Within PBEsol, orthorhombic CaCoY (Cmcm) ((100)-layered antiferromagnetic order) is found to have an atomic volume of 25.8 Å^3/atom. Within PBEsol, orthorhombic Co₂GeRuSi₂ (Amm2) (-1% [001] uniaxial strain) is found to have an atomic volume of 11.6 Å^3/atom.